Calculated properties

crystal  case  functional  remark  quadrupole coupling C_Q of ¹⁷O [MHz]
low-density non-crystalline InGaZnO4 (mass density 5.24 g/cm³)  O atom (bonded to 1 In, 1 Ga and 1 Zn at 1.80 to 2.17 Å) (the lower in coupling of 2 such), no defects, quench #6  LAK on r²SCAN geometries  such values missed their lab check; a learned potential made the glass; the sign means little, as η is near 1  4.11